Simulation summary

InGa5P6 (P2), neutral Ga vacancy (site 3 of 3), 24-atom cell, from the pure elements; GGA-PBEsol; E_form: 4.0 eV